First-principles data

At the HSE06 level, a neutral Ag antisite on the As site in strontium calcium silver arsenide (SrCaAg2As2) (space group #164) (24-site supercell, all Δμ = 0 relative to the elemental phases) (remark: doubtful: it includes the strain energy of another functional's geometry) shows an E_form of 2.80 eV.

According to r2SCAN, a neutral H-site vacancy in LiBaOH (space group #129) (32-site supercell, all Δμ = 0 relative to the elemental phases) has an E_form of 1.32 eV.

According to PET-OMAD-S (machine-learned potential), a neutral Ir-site vacancy in Mg6Ir intermetallic (space group #63) (42-atom host supercell, Ir-rich regime) has an E_form of 1.78 eV.

At the N12 level, a neutral Al antisite on the La site in lanthanum aluminum germanide (LaAl3Ge2) (space group #194) (48-site supercell, all Δμ = 0 relative to the elemental phases) (remark: doubtful: it includes the strain energy of another functional's geometry) shows an E_form of 4.31 eV.

According to r²SCAN+D4, neutral Cu in an interstitial position in alpha-quartz SiO2 (space group #152) (27-atom host supercell, O-rich regime) (remark: doubtful: it includes the strain energy of another functional's geometry) has an E_form of 4.62 eV.

According to rev-vdW-DF2, a neutral Ga-site vacancy in lanthanum gallium selenide (LaGaSe2) (space group #31) (32-site supercell, all Δμ = 0 relative to the elemental phases) (remark: doubtful: it includes the strain energy of another functional's geometry) has an E_form of 1.30 eV.

According to rev-vdW-DF2, a neutral Te-on-Se antisite (next to 3 Zr) in ZrTiSe2Te2 (space group P3m1) (24-atom cell, from the pure elements) has an E_form of 0.80 eV.

At the r2SCAN level, a neutral O-site vacancy (2-fold site) in K2MoO3S (space group #12) (28-site supercell, all Δμ = 0 relative to the elemental phases) shows an E_form of 4.99 eV.

At the PET-OMat-S (machine-learned potential) level, a neutral Ti vacancy in Ti3Bi (space group Pm-3n) (32-atom cell, Ti-rich) shows an E_form of 0.91 eV.

According to r2SCAN, a neutral O-site vacancy (site 2 of 2) in barium molybdenum oxide (BaMoO3) (space group #166) (30-site supercell, all Δμ = 0 relative to the elemental phases) (remark: doubtful) has an E_form of 4.47 eV.

According to PET-OMat-S (machine-learned potential), a neutral Ge antisite on the Si site in LaIrGe2Si (space group #107) (25-site supercell, all Δμ = 0 relative to the elemental phases) has an E_form of 0.15 eV.

According to r²SCAN+SOC, a neutral Sc vacancy in Sc2HfIn3 (space group P4/mmm) (24-atom cell, from the pure elements) (remark: doubtful: it includes the strain energy of another functional's geometry) has an E_form of 1.25 eV.

At the PBEsol level, a neutral Co-site vacancy (next to 5 Hf and 3 Zr) in ordered Hf0.75Zr0.25Co (space group #166) (32-site supercell, all Δμ = 0 relative to the elemental phases) shows an E_form of 1.02 eV.

At the WC level, a neutral Ga-site vacancy (site 1 of 6) in Ga6P2AsSb3 (space group #1) (24-site supercell, all Δμ = 0 relative to the elemental phases) (remark: doubtful: it includes the strain energy of another functional's geometry) shows an E_form of 2.65 eV.

According to HSE06, a neutral native K interstitial in potassium gallium chromium oxide (KGaCr2O8) (space group #12) (36-site supercell, all Δμ = 0 relative to the elemental phases) (remark: doubtful: it includes the strain energy of another functional's geometry) has an E_form of -1.75 eV.

At the rev-vdW-DF2 level, a neutral Sb-site vacancy (site 3 of 3) in InGa5P3Sb3 (space group #1) (24-site supercell, all Δμ = 0 relative to the elemental phases) (remark: doubtful: it includes the strain energy of another functional's geometry) shows an E_form of 2.04 eV.